{"formula": "Ta-terminated TaN(111) / Hf0.5Zr0.5O2 (001) (monoclinic, space group P21/c) / Ta-terminated TaN(111) capacitor with shorted electrodes", "case": "8 cation planes thick, ordered alloy, clamped to the polar phase's lattice, twofold axis a along the polar phase's long axis, rock-salt TaN strained to fit the film, abrupt single-domain model", "xc": "LDA on r2SCAN+rVV10 geometries", "remark": "not checked against measurements; an electrode reconstructed in the reference capacitor", "change in the capacitor's total energy on going from the polar film to this phase [meV per formula unit]": -43}